La$_{8}$PbSrSi$_{6}$O$_{26}$ (#143); DFT-HSE06; calculated energy band gap 6.1 eV
Ge$_{4}$Te$_{3}$Se(010) (#13); DFT-r2SCAN (remark: on (010), next to Ge and Te); r2SCAN activation energy for H$_{2}$ dissociation from the gas phase 1.545 eV; r2SCAN final-state (FS) energy of H$_{2}$ split into neighbouring adsorbates 1.21 eV; H$_{2}$ dissociation TS energy (r2SCAN) 1.54 eV
SnAl$_{2}$Te (#122); derived from HSE06+D3, and from the study of doping limits (r²SCAN, against HSE06's band edges); separation of the n-type and p-type Fermi-level pinning energies 0.94 eV
ZnBa$_{2}$As$_{2}$ (#72), start: r²SCAN; G₀W₀@r²SCAN; minimum direct band gap E$_{g}$ (G0W0 on r2SCAN) 1.53 eV; lowest direct bandgap relative to the fundamental bandgap (one-shot GW from r2SCAN) 0.15 eV